DFT results

Calculations on a C atom (bonded to 2 H, C and Si) of intact adsorbed Si(nPr)Cl3 on surface-hydroxylated anatase TiO₂(001) (4.7 OH_t/nm²) (adsorbed at an areal density of 0.78/nm²) with PBEsol ΔSCF on r²SCAN+rVV10 geometries (remark: its lab check passed, but had no case like this; the real surface's full reconstruction is left out) yield a C 1s binding energy (referenced to the vacuum level of the adsorbate-free surface, calibrated to one measured line) of 289.51 eV.